crystal	symmetry	system	theory	calculated band gap [eV]
CsHClF	Ima2	(010) surface, 3.4 Å film	HSE06	6.16